Compound  System  Method  Remark  ¹¹⁵In C_Q [MHz]  EFG asymmetry parameter η
InGaZnO$_{4}$ (amorphous, low density, 4.75 g/cm³)  In atom (bonded to 5 O; 3.98 Å from the defect) at an O vacancy holding two H (charge +2; as one H on metal and a hydroxyl; the missing O was bonded to 1 In, 1 Ga and 1 Zn; nearest metals Ga at 1.8 Å, In at 2.1 Å, Zn at 2.6 Å, Ga at 3.1 Å and Zn at 3.8 Å)  r2SCAN meta-GGA  such values missed their lab check, which had only other elements; a learned potential made the glass  425  0.26